| crystal | symmetry | system | method | substitution energy [eV] |
|---|---|---|---|---|
| Al8CoLu2 | #65 | point defect Nb_Lu, 1/6 substitution | PBEsol | 0.64 |